Computed values

| Formula | Symmetry | Theory | Remark | Formation energy referenced to the R3 phases of In₃AlO₆ and Ga₃AlO₆ [meV per atom] |
|---|---|---|---|---|
| ordered InGa₀.₅Al₀.₅O₃ | R3, No. 146 | TPSS | doubtful: it includes the strain energy of another functional's geometry | 5.527 |
| ordered In₀.₅GaAl₀.₅O₃ | R3, No. 146 | r2SCAN+rVV10 | - | 18.58 |